When cubic Ba4LiSb3O12 (No. 229) is calculated with r2SCAN+rVV10, the theoretical density is 6.67 g/cm^3, the decomposition energy (negative if stable) is -62 meV/atom and the cohesive energy of the solid is 5.09 eV/atom. We ran an optimally tuned hybrid (PBE-based, with a spin-orbit correction) on chalcopyrite cadmium silicon arsenide (No. 122) and found that its theoretical band gap indirectness (E_dir − Eg) from the optimally tuned hybrid is 0.00 eV. We ran DFT-r2SCAN on the (001) surface of Zr2AlGe (Amm2) and found that its surface energy per unit area is 1.83 J/m^2. When a neutral vacant oxygen site (VO) in LiNbO3-type lithium tantalate (O-rich) is calculated with DFT-r2SCAN, the formation energy E_f is 6.94 eV. When Sr10MnRu4O20 (I4/mmm) is calculated with DFT-r2SCAN, the enthalpy of formation is -2.44 eV/atom. When tetragonal BiBaS2F (No. 129) is calculated with HSE06+D3, the net spin moment is 0.00 Bohr magnetons per atom. When orthorhombic Al4Ba7Sb9 (No. 59) is calculated with r2SCAN+rVV10, the shear elastic modulus is 17 GPa and the tensile modulus is 45 GPa. When RbTl3(IO3)6 (P-1) is calculated with DFT-HSE06, the theoretical Eg (direct) is 3.29 eV and the theoretical E_gap with SO coupling is 3.18 eV.